crystal, space group, functional, G-modulus [GPa], Young modulus [GPa]
CuNi3La3, Cmcm, DFT-r2SCAN, 12, 34